DFT results

Calculations on Ca on Ga's site in wurtzite GaN (P63mc) (charge 0, spin 1/2, about Cs symmetry, nucleus: N with 3 Ga at 1.96 to 1.98 Å and 1 Ca at 2.26 Å, with the most spin) with r2SCAN on HSE06 geometries yield a quadrupole coupling eQVzz/h of ¹⁴N of 2.57 MHz and a net spin on the atom (in its Voronoi cell) of 0.622 electrons.
With r2SCAN on HSE06 geometries, we obtain for a substitutional Rh impurity at the Si site (RhSi) in β-trisilicon tetranitride (P63/m, hexagonal) (charge -1, spin 1, about C1 symmetry, nucleus: N with 2 Si at 1.65 to 1.66 Å and 1 Rh at 2.05 Å, 2.05 Å from the atom with the most spin) a quadrupole coupling eQVzz/h of ¹⁴N of -1.59 MHz and a net spin on the atom (in its Voronoi cell) of 0.182 electrons.
Calculations on C on N's site next to Ti on Al's site in wurtzite AlN (P63mc) (charge -1, spin 1/2, about Cs symmetry, nucleus: N with 3 Al at 1.85 to 1.86 Å and 1 Ti at 2.10 Å, 2.1 Å from the atom with the most spin) with r2SCAN on HSE06 geometries yield a quadrupole coupling eQVzz/h of ¹⁴N of 0.34 MHz and a net spin on the atom (in its Voronoi cell) of 0.041 electrons.
With hybrid DFT (HSE06), we obtain for the B-Be pair (BN–BeB) in h-boron nitride (P63/mmc, hexagonal) (at the measured lattice, charge 0, spin 1/2, about Cs symmetry, nucleus: N with 3 B at 1.41 to 1.46 Å, 2.66 Å from the atom with the most spin, mean of 2 alike) (remark: the sign means little, as η is near 1) a quadrupole coupling eQVzz/h of ¹⁴N of -0.53 MHz and a field-gradient asymmetry η of 0.98.